DFT results

## Al3NiEr3Ge2 (space group #189)
r2SCAN meta-GGA results
mean E_vac for a set of vacancies: 1.43 eV

## CuCa2Si3 (space group #69)
r2SCAN meta-GGA results
mean E_vac for a set of vacancies: 2.11 eV

## Al3VZr2 (space group #166)
GGA-PBEsol results
mean E_vac for a set of vacancies: 2.44 eV

## AlMn6Ge (space group #12)
r2SCAN+rVV10 results
mean E_vac for a set of vacancies: 1.60 eV

## MgHg (space group Pm-3m)
r2SCAN meta-GGA results
mean E_vac for a set of vacancies: 0.34 eV

## Ga11Ca3 (space group #71)
r2SCAN meta-GGA results
mean E_vac for a set of vacancies: 0.23 eV

## ZnAu4Mg3 (space group #229)
r2SCAN meta-GGA results
mean E_vac for a set of vacancies: 0.54 eV

## beta-strontium disilicide (space group #141)
r2SCAN meta-GGA results
mean E_vac for a set of vacancies: 1.09 eV

## Os3Ge7 (space group Im-3m)
r2SCAN meta-GGA results
mean E_vac for a set of vacancies: 1.51 eV

## NiLa2Sb2 (space group #194)
r2SCAN meta-GGA results
mean E_vac for a set of vacancies: 2.01 eV

## Al3Mn (space group #139)
r2SCAN meta-GGA results
mean E_vac for a set of vacancies: 0.31 eV

## Al4FeMn3 (space group #123)
r2SCAN meta-GGA results
mean E_vac for a set of vacancies: 1.71 eV

## CaGaGe (space group P63/mmc)
r2SCAN meta-GGA results
mean E_vac for a set of vacancies: 0.57 eV

## PtTi2Si2 (space group #12)
r2SCAN meta-GGA results
mean E_vac for a set of vacancies: 1.26 eV

## Rh6LaSb4 (space group #187)
r2SCAN meta-GGA results
mean E_vac for a set of vacancies: 0.92 eV

## Al4Mn3 (space group #71)
r2SCAN meta-GGA results
mean E_vac for a set of vacancies: 1.49 eV